At the EAM (force field) level, FePtNi14 in Amm2 (-1.5% (100) biaxial strain) shows a volume of 10.8 Å^3/atom.

At the DFT (PBEsol) level, MgZnMo2N4 in P-3m1 (-2.4% uniaxial strain along [0001]) shows a volume of 9.6 Å^3/atom.